| formula | symmetry | method | result |
|---|---|---|---|
| CuSiSbS | R3m | LDA | enthalpy of formation -0.21 eV atom⁻¹ |
| tetragonal V3MoC4 | I4/mmm, #139 | N12 | DOS within ~0.4 eV of EF 0.616 states/eV per atom |